Computed values

1. gas-phase ion-pair formation e⁻ + nHexNH2 → CH3CH2CH2CH2CH2CH2NH⁺ (rearranged) + H⁻ + e⁻, parent molecule: hexylamine: B2GP-PLYP-D3(BJ)//ωB97X-D3(BJ) (remark: not checked against measurements) thermodynamic energy threshold E_thr at 0 K 8.72 eV